{"formula": "c-silicon", "case": "substitutional N adjacent to substitutional S (NSi–SSi), net spin 0 μB at charge +1 and 1 μB at charge 0", "xc": "DD-r2SCAN", "remark": "depends on the cell's size; such values missed their lab check", "spectral width of the emission at T = 0 K (e⁻ capture, initial q = +1) [eV]": 0.05, "emission linewidth at 0 K for hole capture by the 0 charge state [eV]": 0.06}
{"formula": "wurtzite GaN", "sg": "P63mc", "case": "Ge on Ga's site next to Mn on Ga's site, net spin 4 μB at charge +1 and 5 μB at charge 0", "xc": "HISS", "remark": "such values missed their lab check", "spectral width of the emission at T = 0 K (e⁻ capture, initial q = +1) [eV]": 0.55, "emission linewidth at 0 K for hole capture by the 0 charge state [eV]": 0.45}
{"formula": "monoclinic zirconium dioxide", "sg": "P2₁/c", "case": "Ir substituting for Zr (IrZr), net spin 2 μB at charge +1 and 1 μB at charge 0", "xc": "DFT-HSE06", "remark": "the spin is unsure; the host also self-traps holes; such values missed their lab check", "emission linewidth at 0 K for hole capture by the 0 charge state [eV]": 0.49}
{"formula": "monoclinic hafnia", "case": "C substituting for O adjacent to the O vacancy (CO–VO), on the O site with 4 Hf neighbours at a mean 2.20 Å and the O site with 4 Hf neighbours at a mean 2.20 Å, net spin 1 μB at charge -1 and 0 μB at charge -2, in a metastable form at charge -1", "xc": "DFT-r2SCAN", "remark": "the host also self-traps holes; such values missed their lab check", "emission linewidth at 0 K for hole capture by the -2 charge state [eV]": 0.46}
{"formula": "zinc-blende silicon carbide", "case": "Ir substituting for Si (IrSi), net spin 0 μB at charge +1 and 1 μB at charge 0", "xc": "DFT-r2SCAN", "remark": "such values missed their lab check", "emission linewidth at 0 K for hole capture by the 0 charge state [eV]": 0.34}
{"formula": "β-Si3N4", "sg": "P63/m", "case": "Ti on Si's site next to a vacancy of N, on the N site with 3 Si neighbours at a mean 1.73 Å, net spin 0 μB at charge +1 and 1 μB at charge 0", "xc": "HISS", "remark": "such values missed their lab check", "spectral width of the emission at T = 0 K (e⁻ capture, initial q = +1) [eV]": 0.58, "emission linewidth at 0 K for hole capture by the 0 charge state [eV]": 0.58}
{"formula": "bixbyite indium(III) oxide", "sg": "Ia-3", "case": "Sn substituting for In adjacent to the O vacancy (SnIn–VO), on the In site with 6 O neighbours at a mean 2.19 Å, net spin 1 μB at charge +2 and 0 μB at charge +1", "xc": "DD-r2SCAN", "remark": "one charge is never the lowest (negative U); the pair isn't bound at some charges; the host also self-traps holes; such values missed their lab check", "emission linewidth at 0 K for hole capture by the +1 charge state [eV]": 0.44}
{"formula": "zinc-blende gallium arsenide", "sg": "F-43m", "case": "Ag substituting for Ga (AgGa), net spin 1 μB at charge -1 and 0 μB at charge -2", "xc": "DD-r2SCAN", "remark": "such values missed their lab check", "spectral width of the emission at T = 0 K (e⁻ capture, initial q = -1) [eV]": 0.10, "emission linewidth at 0 K for hole capture by the -2 charge state [eV]": 0.09}
{"formula": "α-Al2O3", "sg": "R-3c", "case": "vanadium (V, which isn't a vacancy) on Al's site, net spin 1 μB at charge +1 and 2 μB at charge 0", "xc": "DD-r2SCAN", "remark": "such values missed their lab check", "spectral width of the emission at T = 0 K (e⁻ capture, initial q = +1) [eV]": 0.83, "emission linewidth at 0 K for hole capture by the 0 charge state [eV]": 0.75}
{"formula": "zinc-blende cadmium telluride", "sg": "F-43m", "case": "Cr substituting for Cd (CrCd), net spin 4 μB at charge 0 and 5 μB at charge -1", "xc": "DD-r2SCAN", "remark": "such values missed their lab check", "spectral width of the emission at T = 0 K (e⁻ capture, initial q = 0) [eV]": 0.10}
{"formula": "cubic diamond (carbon)", "case": "C self-interstitial (Cᵢ), net spin 0 μB at charge 0 and 1 μB at charge -1", "xc": "DD-r2SCAN", "remark": "the spin is unsure; may be a broken-symmetry spin state; such values missed their lab check", "spectral width of the emission at T = 0 K (e⁻ capture, initial q = 0) [eV]": 0.18, "emission linewidth at 0 K for hole capture by the -1 charge state [eV]": 0.19}
{"formula": "ordered Hf₀.₅Zr₀.₅O₂", "sg": "Pc", "case": "W substituting for Hf adjacent to an interstitial H atom (W(Hf)–Hᵢ), net spin 1 μB at charge +2 and 2 μB at charge +1, in a metastable form at charge +1", "xc": "HISS", "remark": "the pair isn't bound at some charges; such values missed their lab check", "spectral width of the emission at T = 0 K (e⁻ capture, initial q = +2) [eV]": 0.58}
{"formula": "tetragonal rutile tin dioxide", "case": "Cd substituting for Sn (CdSn), net spin 1 μB at charge -1 and 0 μB at charge -2", "xc": "DD-r2SCAN", "remark": "such values missed their lab check", "spectral width of the emission at T = 0 K (e⁻ capture, initial q = -1) [eV]": 0.47, "emission linewidth at 0 K for hole capture by the -2 charge state [eV]": 0.44}
{"formula": "diamond-cubic germanium", "sg": "Fd-3m", "case": "substitutional C adjacent to substitutional N (CGe–NGe), net spin 1 μB at charge -2 and 0 μB at charge -3", "xc": "DFT-HSE06", "remark": "it has rearranged away from the named sites; one charge is never the lowest (negative U); depends on the cell's size; such values missed their lab check", "emission linewidth at 0 K for hole capture by the -3 charge state [eV]": 0.05}
{"formula": "wurtzite aluminum nitride", "sg": "P6₃mc", "case": "vanadium substituting for Al, net spin 1 μB at charge +1 and 2 μB at charge 0", "xc": "DFT-HSE06", "remark": "such values missed their lab check", "spectral width of the emission at T = 0 K (e⁻ capture, initial q = +1) [eV]": 0.65, "emission linewidth at 0 K for hole capture by the 0 charge state [eV]": 0.63}
{"formula": "hexagonal lanthana", "case": "Sr substituting for La (SrLa), net spin 1 μB at charge 0 and 0 μB at charge -1", "xc": "HISS", "remark": "the same atoms are lower as another defect; such values missed their lab check", "spectral width of the emission at T = 0 K (e⁻ capture, initial q = 0) [eV]": 0.47}
{"formula": "α-quartz silica", "sg": "P3₂21", "case": "O vacancy adjacent to the O vacancy (VO–VO), net spin 0 μB at charge 0 and 1 μB at charge -1, in a metastable form at charge 0", "xc": "HISS", "remark": "such values missed their lab check", "emission linewidth at 0 K for hole capture by the -1 charge state [eV]": 0.60}
{"formula": "anatase titanium dioxide", "case": "Co substituting for Ti (CoTi), net spin 2 μB at charge +1 and 1 μB at charge 0", "xc": "DFT-r2SCAN", "remark": "the same atoms are lower as another defect; such values missed their lab check", "spectral width of the emission at T = 0 K (e⁻ capture, initial q = +1) [eV]": 0.51}
{"formula": "β-Ga2O3", "sg": "C2/m", "case": "N on O's site next to interstitial H, on the O site with 3 Ga neighbours at a mean 1.91 Å, net spin 1 μB at charge +3 and 0 μB at charge +2, in a metastable form at charge +2", "xc": "DD-r2SCAN", "remark": "the pair isn't bound at some charges; such values missed their lab check", "spectral width of the emission at T = 0 K (e⁻ capture, initial q = +3) [eV]": 0.53}
{"formula": "rhombohedral LAO", "sg": "R-3c", "case": "N substituting for O (NO), net spin 1 μB at charge 0 and 0 μB at charge -1", "xc": "DD-r2SCAN", "remark": "such values missed their lab check", "spectral width of the emission at T = 0 K (e⁻ capture, initial q = 0) [eV]": 0.53, "emission linewidth at 0 K for hole capture by the -1 charge state [eV]": 0.50}